DFT results

Q: What does HSE06 hybrid DFT give for a neutral Bi antisite on the Ta site (Bi_Ta) in rhombohedral Ba₂BiTaO₆ (40-atom cell)?
A: The calculated occupied-unoccupied gap is 0.865 eV.